Task: estimate the ωB97M-V/SMD//B3LYP-D4 result for the first intermediate in the aqueous cleavage of the Si-Si bond of Si(SiH3)2(OH)-SiH3 (a cluster model of silicon) by OH⁻ (1 further explicit water, etchant at 1 mol/L, associative path; at this point: adduct).
Answer: WBI(Si–Si_leaving) 0.90, IAO partial charge of the central Si 0.80 e and IAO atomic charge on the departing Si atom 0.27 e

Q: What does ωB97M-V//PBE0-D3(BJ) give for the gas-phase reaction TaCl4(OMe) → TaHCl4 + HCHO (remark: not checked against measurements)?
A: The heat of reaction at 298 K (ΔH, negative if exothermic) is 235.5 kJ/mol, the ΔGr at 298 K and 1 bar is 190 kJ/mol, the ΔGr at 500 K and 1 bar is 157 kJ/mol and the ΔGr at 700 K and 1 bar is 124 kJ/mol.